Computed values

r2SCAN-L predicts that Ag7Cu (space group Cmmm) has a mean density of states in a window of roughly ±0.2 eV centred on EF of 0.243 states/eV per atom.
PBEsol predicts that La5N4As (space group Immm) has a mean density of states in a window of roughly ±0.2 eV centred on EF of 0.113 states/eV per atom.
vdW-DF-cx predicts that AgCu2I4 (space group P-42m) (at 1 GPa) has a mean density of states in a window of roughly ±0.2 eV centred on EF of 0.727 states/eV per atom.
WC gives Pt6AgAu (space group P4/mmm) (+1.5% equibiaxial strain in (001)) a mean density of states in a window of roughly ±0.2 eV centred on EF of 0.934 states/eV per atom.
r2SCAN predicts that Ca2Ni6SnC (space group R-3m) ((0001)-plane biaxial strain: +2.4%, cell clamped out of plane) (remark: doubtful: the average over energy may be far from the value at the Fermi level itself, and can even change the other way) has a mean density of states in a window of roughly ±0.2 eV centred on EF of 0.551 states/eV per atom.
optPBE-vdW gives PbO2 (space group I41/amd) (+3% biaxial strain in the (100) plane) a mean density of states in a window of roughly ±0.2 eV centred on EF of 0.772 states/eV per atom, an elastic strain energy of 13.36 meV/atom and an average in-plane stress (σxx + σyy)/2 (tensile > 0) of 4.095 GPa.
r2SCAN gives La3YIn4 (space group P4/mmm) a mean density of states in a window of roughly ±0.2 eV centred on EF of 0.471 states/eV per atom.
LDA predicts that HgSbAs (space group P3m1) has a mean density of states in a window of roughly ±0.2 eV centred on EF of 0.296 states/eV per atom.
PBEsol gives TiMnPd6 (space group P4/mmm) (at 10 GPa) a mean density of states in a window of roughly ±0.2 eV centred on EF of 0.694 states/eV per atom, a spin polarization near the Fermi level of 24.12 %, a Voigt–Reuss–Hill shear modulus of 95.68 GPa, a VRH Young's modulus of 253.7 GPa, a C11 of 315.9 GPa and a C12 of 205.7 GPa.
PBEsol gives Zr3TiNb2Ge4 (space group Amm2) a mean density of states in a window of roughly ±0.2 eV centred on EF of 0.472 states/eV per atom.
r2SCAN predicts that KNiCl3 (space group Pm-3m) (remark: not the ground state; doubtful) has a mean density of states in a window of roughly ±0.2 eV centred on EF of 0.326 states/eV per atom, a Voigt–Reuss–Hill shear modulus of 27.90 GPa, a VRH Young's modulus of 70.72 GPa, a C11 of 87.21 GPa, a C12 of 32.45 GPa and a C44 of 28.25 GPa.
PBEsol gives TiMoTaC3 (space group P3m1) (at 8 GPa) a mean density of states in a window of roughly ±0.2 eV centred on EF of 0.379 states/eV per atom.
optB86b-vdW gives UIr2Ge2 (space group I4/mmm) ((001)-plane biaxial strain: +3%, cell clamped out of plane) (remark: not the ground state) a mean density of states in a window of roughly ±0.2 eV centred on EF of 1.647 states/eV per atom, a spin polarization near the Fermi level of 69.32 % and a maximum spin magnetic moment on a single atom of 2.185 μB.
vdW-DF-cx predicts that Ti2ZnN (space group P63/mmc) (+2% equibiaxial strain in (0001)) has a mean density of states in a window of roughly ±0.2 eV centred on EF of 0.483 states/eV per atom.
LDA gives TaMo2 (space group Fd-3m) a mean density of states in a window of roughly ±0.2 eV centred on EF of 1.093 states/eV per atom.
PBEsol+SOC predicts that Co2IrNi (space group P4/mmm) has a mean density of states in a window of roughly ±0.2 eV centred on EF of 1.280 states/eV per atom, a maximum spin magnetic moment on a single atom of 1.493 μB and a largest single-atom μ_orb (magnitude) of 0.091 μB.